First-principles data

[r²SCAN+rVV10] a free-standing (111) film of 5 cation layers cut from monoclinic (P21/c) HfO2, at +1.5% biaxial strain, bare (remark: not checked against measurements): mean bond length in cation plane 1 from each surface, averaged over both sides = 2.105 angstrom, mean bond length in cation plane 2 from each surface, averaged over both sides = 2.131 angstrom, mean bond length in cation plane 3 from each surface, averaged over both sides = 2.132 angstrom